Calculated properties

Task: estimate the r2SCAN+rVV10 result for Hg2CuCsCl8 in P-1, no. 2.
Answer: principal component of the electric field gradient at the cesium site 6.89 ×10²¹ V/m², EFG asymmetry (Cs) 0.14, abs(C_Q) for Cs 0.572 MHz, highest-frequency Cs NQR line 0.122 MHz, principal component of the electric field gradient at the copper site -14.9 ×10²¹ V/m² and EFG asymmetry (Cu) 0.01

Q: What does r2SCAN+U give for CsFeS2O8 in P-3m1, no. 164?
A: The principal component of the electric field gradient at the sulfur site is -3.32 ×10²¹ V/m², the EFG asymmetry (S) is 0.01, the abs(C_Q) for S is 5.57 MHz and the highest-frequency S NQR line is 2.78 MHz.

Q: What does r²SCAN give for AlZnPd2Ca2 in Ibam, no. 72?
A: The principal component of the electric field gradient at the aluminum site is 0.83 ×10²¹ V/m², the EFG asymmetry (Al) is 0.92, the abs(C_Q) for Al is 2.94 MHz and the highest-frequency Al NQR line is 0.788 MHz.

Task: estimate the r2SCAN+rVV10 result for AlSrBa2O in P4/mmm, no. 123.
Answer: principal component of the electric field gradient at the barium site -10.0 ×10²¹ V/m², EFG asymmetry (Ba) 0.34, abs(C_Q) for Ba 57.3 MHz, highest-frequency Ba NQR line 29.2 MHz, principal component of the electric field gradient at the strontium site -13.1 ×10²¹ V/m² and EFG asymmetry (Sr) 0.00

Task: estimate the r²SCAN result for GaRh3Ca2Ge4 in P-4m2, no. 115.
Answer: principal component of the electric field gradient at the calcium site 1.41 ×10²¹ V/m², EFG asymmetry (Ca) 0.28, abs(C_Q) for Ca 1.39 MHz, highest-frequency Ca NQR line 0.296 MHz, principal component of the electric field gradient at the gallium site -2.00 ×10²¹ V/m² and EFG asymmetry (Ga) 0.00

Task: estimate the r2SCAN+rVV10 result for NiGeSe3 in C2/m, no. 12.
Answer: principal component of the electric field gradient at the nickel site -11.4 ×10²¹ V/m², EFG asymmetry (Ni) 0.07, abs(C_Q) for Ni 44.8 MHz, highest-frequency Ni NQR line 22.4 MHz, principal component of the electric field gradient at the germanium site 0.20 ×10²¹ V/m² and EFG asymmetry (Ge) 0.25

Q: What does r2SCAN+U+rVV10 give for C5H6N2NiO6 in P-1, no. 2?
A: The principal component of the electric field gradient at the nickel site is -3.08 ×10²¹ V/m², the EFG asymmetry (Ni) is 0.86, the abs(C_Q) for Ni is 12.0 MHz and the highest-frequency Ni NQR line is 6.72 MHz.

Task: estimate the r²SCAN result for Gd2S3O12 in R-3c, no. 167.
Answer: principal component of the electric field gradient at the gadolinium site 2.80 ×10²¹ V/m², EFG asymmetry (Gd) 0.00, abs(C_Q) for Gd 86.1 MHz, highest-frequency Gd NQR line 43.0 MHz, principal component of the electric field gradient at the sulfur site 0.51 ×10²¹ V/m² and EFG asymmetry (S) 0.10

Q: What does r2SCAN+rVV10 give for RaSr2Sb2 in P-3m1?
A: The principal component of the electric field gradient at the radium site is 2.14 ×10²¹ V/m², the EFG asymmetry (Ra) is 0.00, the principal component of the electric field gradient at the strontium site is 2.32 ×10²¹ V/m², the EFG asymmetry (Sr) is 0.00, the abs(C_Q) for Sr is 17.1 MHz and the highest-frequency Sr NQR line is 2.85 MHz.

Task: estimate the r²SCAN result for PdHf2H2 in I4/mmm, no. 139.
Answer: principal component of the electric field gradient at the palladium site -5.51 ×10²¹ V/m², EFG asymmetry (Pd) 0.00, abs(C_Q) for Pd 87.9 MHz, highest-frequency Pd NQR line 26.4 MHz, principal component of the electric field gradient at the hydrogen site 0.06 ×10²¹ V/m² and EFG asymmetry (H) 0.00

Q: What does r²SCAN give for In5Ru2Zr4 in P2/m, no. 10?
A: The principal component of the electric field gradient at the ruthenium site is 8.86 ×10²¹ V/m², the EFG asymmetry (Ru) is 0.26, the abs(C_Q) for Ru is 98.6 MHz and the highest-frequency Ru NQR line is 29.2 MHz.

Q: What does r²SCAN give for Ga2CuLa in Cmcm, no. 63?
A: The principal component of the electric field gradient at the lanthanum site is 4.35 ×10²¹ V/m², the EFG asymmetry (La) is 0.80, the abs(C_Q) for La is 21.7 MHz, the highest-frequency La NQR line is 4.32 MHz, the principal component of the electric field gradient at the copper site is -1.13 ×10²¹ V/m² and the EFG asymmetry (Cu) is 0.52.

Q: What does r²SCAN give for RhZr3 in P4/mmm, no. 123?
A: The principal component of the electric field gradient at the rhodium site is -2.81 ×10²¹ V/m² and the EFG asymmetry (Rh) is 0.00.

Q: What does r²SCAN give for NiMgSrH4 in P213, no. 198?
A: The principal component of the electric field gradient at the strontium site is 6.99 ×10²¹ V/m², the EFG asymmetry (Sr) is 0.00, the abs(C_Q) for Sr is 51.6 MHz, the highest-frequency Sr NQR line is 8.59 MHz, the principal component of the electric field gradient at the magnesium site is 2.66 ×10²¹ V/m² and the EFG asymmetry (Mg) is 0.00.

Task: estimate the r²SCAN result for TaScMg2O6 in R3, no. 146.
Answer: principal component of the electric field gradient at the scandium site 1.88 ×10²¹ V/m², EFG asymmetry (Sc) 0.00, abs(C_Q) for Sc 9.99 MHz, highest-frequency Sc NQR line 2.14 MHz, principal component of the electric field gradient at the tantalum site 8.44 ×10²¹ V/m² and EFG asymmetry (Ta) 0.00

Q: What does r2SCAN+U give for TaPtCuO6 in P42nm, no. 102?
A: The principal component of the electric field gradient at the copper site is 12.9 ×10²¹ V/m², the EFG asymmetry (Cu) is 0.20, the abs(C_Q) for Cu is 68.8 MHz, the highest-frequency Cu NQR line is 34.6 MHz, the principal component of the electric field gradient at the tantalum site is 12.7 ×10²¹ V/m² and the EFG asymmetry (Ta) is 0.33.